Compound, Case, Method, Remark, Result
surface step MoCl2* + H* → MoCl* + HCl* on the (321) face of molybdenum, -, RPBE//rev-vdW-DF2, this method puts whole depositions too far uphill, ΔE of reaction with adsorbates at infinite separation 2.31 eV
"Ru(0001), with a full layer of H in fcc hollows", "reaction H2 → H* + H*, 1.01 nm² cell", RPBE//r²SCAN+rVV10, not checked against measurements; the product is barely a minimum, energy change of reaction from isolated reactants to adsorbed products 1.07 eV